First-principles data

Pa3Sb4 [I-43d], +1% uniaxial strain along [110], other dimensions held
functional: DFT (r2SCAN)
density of states within about 0.4 eV of the Fermi energy: 2.295 states/eV per atom
energy relative to the unstrained structure: 1.362 meV per atom
uniaxial stress σ (positive in tension): 1.433 GPa

Li2VSe2 (lithium vanadium selenide) [Fmm2]
functional: DFT (r2SCAN)
density of states within about 0.4 eV of the Fermi energy: 0.214 states/eV per atom
spin polarization ratio near the Fermi energy: 97.61 %
max. atomic spin moment m_s: 2.556 μB

ZnCuRh4O8 (zinc copper rhodium oxide) [F-43m], ε_biax = -3.6% in the (111) plane
functional: MS2
density of states within about 0.4 eV of the Fermi energy: 0.381 states/eV per atom

Co9S8 [Fm-3m], -1% uniaxial strain along [001]
functional: DFT (LDA)
density of states within about 0.4 eV of the Fermi energy: 0.375 states/eV per atom
energy relative to the unstrained structure: 0.949 meV per atom
uniaxial stress σ (positive in tension): -2.431 GPa